Task: estimate the r²SCAN result for Bi substituting for Ir (site 2 of 2) in TaIr (Pmma) (1 in 12).
Answer: cell length a 13.88 Å, lattice constant b 2.866 Å, length of lattice vector c 4.888 Å, average bond length at the dopant site (12 nearest neighbors) 2.892 Å and change in cell volume per atom 2.164 %

Q: What does r²SCAN give for Ag<sub>Cu</sub> (next to 8 Al and 2 Ru) in RuIrCu<sub>2</sub>Al<sub>8</sub> (P422, #89) (site fraction 1/8)?
A: The DOS near E<sub>F</sub> (about ±0.4 eV) is 0.409 states/eV per atom.

Q: What does HSE06 give for In<sub>Si</sub> in ditantalum silicide (I4/mcm, #140) (25% In doping)?
A: The DOS near E<sub>F</sub> (about ±0.4 eV) is 0.432 states/eV per atom.

Q: What does HSE06 give for SrCuTeF (P4/nmm, #129)?
A: The calculated largest energy gap near the Fermi level is 2.559 eV and the calculated highest occupied to lowest unoccupied eigenvalue gap is 2.559 eV.

Task: estimate the r²SCAN result for neutral Vac<sub>Ge</sub> (site 7 of 11) in ordered Ge<sub>2.75</sub>Si<sub>0.25</sub>C (Pm, #6) (48-atom host supercell).
Answer: mean radial displacement of the defect's first coordination shell (positive outward) -0.474 Å and maximum atomic displacement in the host lattice 0.677 Å

Task: estimate the r²SCAN+D4 result for ordered Mg<sub>0.25</sub>Hg<sub>0.25</sub>Zn<sub>0.5</sub>Se<sub>0.5</sub>S<sub>0.5</sub> (Cm, #8).
Answer: directionally averaged hole effective mass (harmonic mean) 0.512 m_0 and mixing energy relative to MgHgZn<sub>2</sub>Se<sub>4</sub> and MgHgZn<sub>2</sub>S<sub>4</sub> in the Cm structure -0.082 meV per atom

Q: What does SCAN give for NbW<sub>3</sub>S<sub>5</sub>Te<sub>3</sub> (P3m1, #156)?
A: The DOS near E<sub>F</sub> (about ±0.4 eV) is 0.275 states/eV per atom.

Task: estimate the LDA result for Cu<sub>2</sub>CdGeS<sub>3</sub>Se(010) (Cm, #8) (slab thickness = 3.9 Å) (remark: doubtful: it includes the strain energy of another functional's geometry).
Answer: surface energy 0.65 J m⁻²

Task: estimate the optPBE-vdW result for Ir<sub>Sn</sub> in Ta<sub>3</sub>Sn (Pm-3n, #223) (site fraction 1/8).
Answer: DOS near E<sub>F</sub> (about ±0.4 eV) 0.946 states/eV per atom

Task: estimate the PET-OMat-S (machine-learned potential) result for IrRhGa<sub>8</sub>Al<sub>2</sub> (I422, #97).
Answer: formation energy -0.35 eV/atom

Q: What does HISS give for the (010) surface of NiV2Se4 (C2/m) (6.7 Å film)?
A: The work function φ is 5.31 eV.

Task: estimate the LDA result for Ag<sub>Cu</sub> in CuSn<sub>2</sub>S<sub>4</sub> (I4<sub>1</sub>/amd, #141) (site fraction 1/4) (remark: doubtful: it includes the strain energy of another functional's geometry).
Answer: substitutional energy 0.31 eV

Q: What does HISS give for Pd<sub>Ir</sub> (13-fold site) in Ti<sub>2</sub>Ir<sub>6</sub>B (P4/mmm, #123) (site fraction 1/24)?
A: The DOS near E<sub>F</sub> (about ±0.4 eV) is 0.260 states/eV per atom.

Q: What does HSEsol give for SrY<sub>2</sub>Ag<sub>2</sub>Al<sub>7</sub> (R-3m, #166)?
A: The DOS near E<sub>F</sub> (about ±0.4 eV) is 0.325 states/eV per atom.

Task: estimate the r²SCAN result for Sn substituting for Pt in Pt3In7 (Im-3m) (1 in 12).
Answer: DOS near E<sub>F</sub> (about ±0.4 eV) 0.236 states/eV per atom

Task: estimate the GGA-PBEsol result for neutral Vac<sub>S</sub> in ordered Cd<sub>0.25</sub>Hg<sub>0.75</sub>S<sub>0.5</sub>Te<sub>0.5</sub> (Amm2, #38) (32-atom host supercell, chemical potentials taken from the elemental phases).
Answer: formation energy E<sub>f</sub> 1.37 eV